Simulation summary

Q: What does rev-vdW-DF2//r2SCAN+rVV10 give for the reaction O-H* + AlMeCl2 → O-AlCl2* + CH4 (first ligand exchange) on hydroxylated Al$_{2}$O$_{3}$(0001) of the α phase, with 15.3 bridging OH groups per nm² (1.37 nm² supercell) (remark: not checked against measurements)?
A: The adsorption energy before reaction (negative if bound) is -2.25 eV, the reaction energy (from the separated reactants to the separated products) is -2.91 eV, the reaction energy (from the separated reactants to the separated products, at the best site found) is -3.23 eV, the reaction energy (from the separated reactants to the adsorbed products, before desorption) is -3.13 eV and the desorption energy of the gaseous product is 0.21 eV.

Q: What does rev-vdW-DF2 give for SiH3(NMe2) adsorbed on bare TiC(100) (0.82 intact molecules per nm²) (remark: the same calculation in r2SCAN+rVV10 missed its lab check; at best metastable, as a reacted form is lower in r2SCAN+rVV10)?
A: The adsorption energy (negative if bound) is -1.50 eV.